First-principles data

compound	symmetry	system	functional	remark	result	experimental value
HfZrTiWS8	P2/m	-	r2SCAN+rVV10	-	reflectivity R(λ = 589 nm) 41.49 %; refractive index at a wavelength of 589 nm 3.176; optical constant k at λ = 589 nm 2.068; refractive index at a wavelength of 193 nm 2.157; optical constant k at λ = 193 nm 1.764	-
β-tin Si	-	-	r2SCAN	-	reflectivity R(λ = 589 nm) 64.16 %; refractive index at a wavelength of 589 nm 3.572; refractive index at a wavelength of 193 nm 0.520; optical constant k at λ = 193 nm 2.901	Si (Fd-3m): refractive index 3.45 (infrared)
Mn2FePtPd2 intermetallic	#99	+3% uniaxial strain along [110]	MS-PBEl	not the ground state	reflectivity R(λ = 589 nm) 53.35 %; refractive index at a wavelength of 589 nm 2.483; optical constant k at λ = 589 nm 3.026; refractive index at a wavelength of 193 nm 1.110; optical constant k at λ = 193 nm 1.694	-
tetragonal Mo2N	-	-	MS1	-	reflectivity R(λ = 589 nm) 56.23 %; refractive index at a wavelength of 589 nm 4.529; optical constant k at λ = 589 nm 3.290; refractive index at a wavelength of 193 nm 1.633; optical constant k at λ = 193 nm 2.512	-
TiVCr2N4	Pmmm	-	PBEsol	doubtful	reflectivity R(λ = 589 nm) 55.54 %; refractive index at a wavelength of 589 nm 2.208; optical constant k at λ = 589 nm 3.094; refractive index at a wavelength of 193 nm 2.294; optical constant k at λ = 193 nm 1.946	-
Pd12AuSn3 intermetallic	#123	-	r2SCAN	-	reflectivity R(λ = 589 nm) 62.85 %; refractive index at a wavelength of 589 nm 2.784; optical constant k at λ = 589 nm 3.957; optical constant k at λ = 193 nm 1.595	-
Sc4Ru intermetallic	#166	-	LDA	-	reflectivity R(λ = 589 nm) 52.15 %; refractive index at a wavelength of 589 nm 3.606; optical constant k at λ = 589 nm 2.988; refractive index at a wavelength of 193 nm 0.840; optical constant k at λ = 193 nm 1.884	-
AgCuF6 (silver copper fluoride)	#149	+1.2% shear strain between [1-100] and [0001]	PBEsol	-	reflectivity R(λ = 589 nm) 56.63 %; refractive index at a wavelength of 589 nm 1.386; optical constant k at λ = 589 nm 2.662; refractive index at a wavelength of 193 nm 0.927; optical constant k at λ = 193 nm 0.137	-
Sc5IrIn4 intermetallic	#123	-1% biaxial strain in the (001) plane	PBEsol	-	reflectivity R(λ = 589 nm) 53.23 %; refractive index at a wavelength of 589 nm 3.150; optical constant k at λ = 589 nm 3.118; refractive index at a wavelength of 193 nm 0.761; optical constant k at λ = 193 nm 2.349	-
CaAgSb	Pnma	+0.5% biaxial strain in the (001) plane	PBEsol	-	reflectivity R(λ = 589 nm) 48.30 %; refractive index at a wavelength of 589 nm 4.560; optical constant k at λ = 589 nm 2.091; refractive index at a wavelength of 193 nm 1.262; optical constant k at λ = 193 nm 1.828	-
O	#136	at 4 GPa	rev-vdW-DF2	-	reflectivity R(λ = 589 nm) 4.706 %; refractive index at a wavelength of 589 nm 1.554; optical constant k at λ = 589 nm 0.001; refractive index at a wavelength of 193 nm 1.974; optical constant k at λ = 193 nm 1.035	O2 (solid) at ambient pressure: refractive index 1.25 (4 K)
TiNbAl6 intermetallic	#67	at 8 GPa	PBEsol	-	reflectivity R(λ = 589 nm) 51.23 %; optical constant k at λ = 589 nm 2.642; refractive index at a wavelength of 193 nm 1.204; optical constant k at λ = 193 nm 3.241	-
D022 VAl3	I4/mmm	+3.6% shear strain between [100] and [001]	WC	-	reflectivity R(λ = 589 nm) 55.16 %; refractive index at a wavelength of 589 nm 5.194; optical constant k at λ = 589 nm 2.824; refractive index at a wavelength of 193 nm 0.858; optical constant k at λ = 193 nm 3.140	-
Ti4S2Se5Te	#156	on the lattice of Zr4S2Se5Te	rev-vdW-DF2	-	reflectivity R(λ = 589 nm) 36.66 %; refractive index at a wavelength of 589 nm 2.614; optical constant k at λ = 589 nm 1.857; refractive index at a wavelength of 193 nm 1.308; optical constant k at λ = 193 nm 1.121	-
Au6InSn intermetallic	#65	+1.5% shear strain between [100] and [010]	r2SCAN-L	-	reflectivity R(λ = 589 nm) 72.57 %; refractive index at a wavelength of 589 nm 1.747; optical constant k at λ = 589 nm 4.234; refractive index at a wavelength of 193 nm 1.173; optical constant k at λ = 193 nm 1.727	-
corundum-type V2O3	-	-1% biaxial strain in the (11-20) plane	PBEsol	doubtful	reflectivity R(λ = 589 nm) 50.73 %; refractive index at a wavelength of 589 nm 2.245; optical constant k at λ = 589 nm 2.774; refractive index at a wavelength of 193 nm 2.327; optical constant k at λ = 193 nm 1.063	-
TeO2	#135	-	HSE06+BSE	-	reflectivity R(λ = 589 nm) 16.15 %; refractive index at a wavelength of 589 nm 2.344	TeO2 (amorphous): refractive index 2.2 (at 589 nm)
Zr3NbTi2Ge4 (zirconium niobium titanium germanide)	#38	-	r2SCAN	-	reflectivity R(λ = 589 nm) 49.32 %; refractive index at a wavelength of 589 nm 3.468; optical constant k at λ = 589 nm 2.722; refractive index at a wavelength of 193 nm 2.163; optical constant k at λ = 193 nm 2.574	-
In6TeSe2S3	#156	-	rev-vdW-DF2	-	reflectivity R(λ = 589 nm) 32.63 %; refractive index at a wavelength of 589 nm 3.628; optical constant k at λ = 589 nm 0.350; refractive index at a wavelength of 193 nm 1.453; optical constant k at λ = 193 nm 2.063	-
TaRu intermetallic	#123	-	LDA	-	reflectivity R(λ = 589 nm) 50.81 %; refractive index at a wavelength of 589 nm 3.858; optical constant k at λ = 589 nm 2.788; refractive index at a wavelength of 193 nm 1.331; optical constant k at λ = 193 nm 3.003	-
Ni5AlAs (nickel aluminum arsenide)	#123	-	PBEsol	-	reflectivity R(λ = 589 nm) 65.52 %; refractive index at a wavelength of 589 nm 2.251; optical constant k at λ = 589 nm 3.942; refractive index at a wavelength of 193 nm 1.598; optical constant k at λ = 193 nm 2.017	-
TaAg intermetallic	#221	-	AM05	-	reflectivity R(λ = 589 nm) 52.95 %; refractive index at a wavelength of 589 nm 2.468; optical constant k at λ = 589 nm 2.992; refractive index at a wavelength of 193 nm 1.991; optical constant k at λ = 193 nm 2.495	-
Hf2PdNiSi4 (hafnium palladium nickel silicide)	#6	-	r2SCAN	-	reflectivity R(λ = 589 nm) 53.14 %; refractive index at a wavelength of 589 nm 3.453; optical constant k at λ = 589 nm 3.106; refractive index at a wavelength of 193 nm 1.741; optical constant k at λ = 193 nm 2.498	-
NbCu intermetallic	#123	-	LDA	-	reflectivity R(λ = 589 nm) 56.98 %; refractive index at a wavelength of 589 nm 2.984; optical constant k at λ = 589 nm 3.445; refractive index at a wavelength of 193 nm 1.510; optical constant k at λ = 193 nm 2.361; lowest optical-branch frequency at the BZ center (negative for an imaginary mode) 186.7 1/cm	-
ZrTi3Co2Si2 (zirconium titanium cobalt silicide)	#6	-	r2SCAN	-	reflectivity R(λ = 589 nm) 55.67 %; refractive index at a wavelength of 589 nm 3.428; optical constant k at λ = 589 nm 3.365; refractive index at a wavelength of 193 nm 1.654; optical constant k at λ = 193 nm 2.007	-
Hf7Ru intermetallic	#139	-	rSCAN	-	reflectivity R(λ = 589 nm) 57.59 %; refractive index at a wavelength of 589 nm 2.899; optical constant k at λ = 589 nm 3.484; refractive index at a wavelength of 193 nm 1.427; optical constant k at λ = 193 nm 2.243	-
CrB-type NbB	#63	+2.25% biaxial strain in the (001) plane, other dimensions held	PBEsol	-	reflectivity R(λ = 589 nm) 51.65 %; refractive index at a wavelength of 589 nm 3.202; optical constant k at λ = 589 nm 2.972; refractive index at a wavelength of 193 nm 1.868; optical constant k at λ = 193 nm 2.399	-
VAs (vanadium arsenide)	#109	-	PBEsol	-	reflectivity R(λ = 589 nm) 48.24 %; refractive index at a wavelength of 589 nm 3.437; refractive index at a wavelength of 193 nm 1.489; optical constant k at λ = 193 nm 2.772	-
CaCu2As2 (calcium copper arsenide)	#129	-	r2SCAN	-	reflectivity R(λ = 589 nm) 32.66 %; refractive index at a wavelength of 589 nm 3.088; refractive index at a wavelength of 193 nm 1.961; optical constant k at λ = 193 nm 1.990	-
purple plague (Al2Au)	-	+3% shear strain between [001] and [110]	PBEsol	-	reflectivity R(λ = 589 nm) 23.88 %; refractive index at a wavelength of 589 nm 1.981; optical constant k at λ = 589 nm 1.234; refractive index at a wavelength of 193 nm 0.719; optical constant k at λ = 193 nm 2.000	-
Pb2Ge2SSe3	I4/mmm	at 4 GPa	MS-PBEl	-	reflectivity R(λ = 589 nm) 61.25 %; refractive index at a wavelength of 589 nm 5.603; optical constant k at λ = 589 nm 3.772; refractive index at a wavelength of 193 nm 0.887; optical constant k at λ = 193 nm 1.499	-
AuZn2Ga intermetallic	#123	-	r2SCAN	-	reflectivity R(λ = 589 nm) 71.22 %; refractive index at a wavelength of 589 nm 2.714; optical constant k at λ = 589 nm 4.891; optical constant k at λ = 193 nm 1.825	-